DFT results

1. Ti<sub>4</sub>MoNi(110) slab (P4/mmm, No. 123), 6.6 Å thick: DFT-r2SCAN vacuum work function 4.38 eV
2. β-Mn-type Pd<sub>3</sub>Ag<sub>2</sub>S(001) slab, 5.4 Å thick: DFT-PBEsol vacuum work function 5.01 eV
3. Ru4AuAl5 (P4/mmm), (110) surface, 6.4 Å film: DFT (LDA) vacuum work function 4.95 eV
4. Y<sub>3</sub>Sc<sub>2</sub>(11-20) slab (R-3m, No. 166), 3.4 Å thick: HSEsol vacuum work function 3.05 eV
5. Mg2AuAg, (110) film, about 9 Å thick, with Cd for the outermost Ag: TM (remark: doubtful: the k-mesh, or the interpolation on it, may be too coarse) vacuum work function 4.14 eV
6. VTi3C3N (R3m), (11-20) surface, 4.5 Å film: HISS vacuum work function 4.05 eV
7. Sc<sub>3</sub>Ir<sub>2</sub>Ga<sub>4</sub>, (001) thin film, about 14 Å thick, orientation given in the ordered crystal's axes, with lead in place of the outermost gallium: DFT-PBEsol vacuum work function 3.86 eV
8. MgTaNi<sub>2</sub>(110) slab (P4/mmm, No. 123), 4.3 Å thick: DFT-PBEsol vacuum work function 4.21 eV
9. Sc<sub>4</sub>Ga<sub>2</sub>O, (100) thin film, about 8 Å thick, orientation given in the ordered crystal's axes, with yttrium in place of the outermost scandium: DFT-r2SCAN vacuum work function 3.13 eV
10. Hf<sub>2</sub>NiSi<sub>2</sub>(010) slab (C2/m, No. 12), 3.8 Å thick: r²SCAN+rVV10 vacuum work function 4.40 eV
11. Mg<sub>5</sub>Sb(100) slab (Cmmm, No. 65), 4.4 Å thick: DFT-HSE06 vacuum work function 3.92 eV
12. NbPt<sub>2</sub>Pd<sub>6</sub>(001) slab (C2/m, No. 12), 5.9 Å thick: DFT-HSE06 vacuum work function 5.09 eV
13. Zr<sub>2</sub>Ni<sub>2</sub>In(110) slab (Cmmm, No. 65), 15.0 Å thick: DFT-PBEsol vacuum work function 3.71 eV
14. TaCo<sub>4</sub>Al<sub>5</sub>(101) slab (P4/mmm, No. 123), 5.6 Å thick: DFT-HSE06 (remark: doubtful) vacuum work function 3.85 eV
15. MnCo<sub>4</sub>Pd(110) slab (P2/m, No. 10), 4.4 Å thick: DFT-r2SCAN vacuum work function 4.23 eV
16. V<sub>5</sub>MnFe<sub>4</sub>(101) slab (P4/mmm, No. 123), 11.1 Å thick: DFT-r2SCAN (remark: doubtful: this method may have relaxed the cell to another structure than the given one) vacuum work function 3.99 eV